DFT results

When ZrSiO4 (I41/amd) is measured, the band gap is 6.5 eV (body-centred tetragonal, approximate).
Q: What does HSE give for ZrSiO4 in I41/amd?
A: The computed band-gap energy is 6.45 eV.

Q: What does r²SCAN give for Cd3MgSeTe3 in No. 160?
A: The atomic volume is 33.1 Å^3/atom.

Task: estimate the r²SCAN result for CsKCd2SPo2 in No. 8 (+3.6% biaxial strain in the (001) plane).
Answer: E_strain 8.833 meV/atom and ⟨σ∥⟩ (tension positive) 1.001 GPa

Q: What does vdW-DF3-opt2 give for NbMoN (niobium molybdenum nitride) in No. 129?
A: The atomic volume is 12.4 Å^3/atom.

Q: What does GGA-PBEsol give for AlTeSe in No. 1 (remark: without LO-TO splitting)?
A: The highest optical phonon frequency at Γ is 327 cm-1.

Task: estimate the GGA-PBEsol result for MoIr5 in Cmmm (at 16 GPa).
Answer: DOS near EF (about ±0.2 eV) 0.697 states/eV per atom

As measured, unstrained BeTe (F-43m) has a refractive index of 2.65 (at 589 nm). As measured, unstrained BeTe (zinc blende, F-43m) has an electronic permittivity of 7 (298 K, infrared reflection).
Task: estimate the r²SCAN result for BeTe in F-43m (+4.5% shear strain between [110] and [001]).
Answer: lowest zone-centre optic mode frequency (negative when imaginary) 438.4 cm-1, average electronic part of the relative permittivity 6.897 and zero-frequency electronic refractive index (directional average) 2.626

Task: estimate the WC result for SrMgPtGe2 (strontium magnesium platinum germanide) in No. 119 (+1.5% biaxial strain in the (001) plane).
Answer: DOS near EF (about ±0.2 eV) 0.365 states/eV per atom

Task: estimate the BLYP result for Mg3Nb2O8 in R-3m (remark: doubtful).
Answer: conduction-band effective mass 2.49 m_0

Q: What does r²SCAN give for Sr2Mn2OTe2F2 in No. 139 (-0.5% uniaxial strain along [110])?
A: The atomic volume is 20.2 Å^3/atom.

Task: estimate the DFT-LDA result for Ti8PbGe3 (titanium lead germanide) in No. 44 (at 7.5 GPa).
Answer: DOS near EF (about ±0.4 eV) 0.826 states/eV per atom

Q: What does r²SCAN give for Ag2HfCl2Br4 in No. 12?
A: The atomic volume is 28.9 Å^3/atom.

Task: estimate the HSE result for Zr6CuGa intermetallic in No. 200.
Answer: computed band-gap energy 0.00 eV

Task: estimate the rVV10 result for Mg3Cu2ZnO6 (magnesium copper zinc oxide) in No. 6.
Answer: calculated density 4.110 g/cm^3, mean nearest-neighbour (NN) spacing 1.954 Å, lattice constant a 3.533 Å, lattice constant b 4.181 Å, lattice constant c 9.886 Å and lattice angle β of the conventional cell 90.23 degrees

Q: What does PET-OMAD-S (machine-learned potential) give for BiTeS in No. 12?
A: The atomic volume is 29.9 Å^3/atom.

Task: estimate the SCAN result for Al5As3O3 in No. 25.
Answer: atomic volume 19.1 Å^3/atom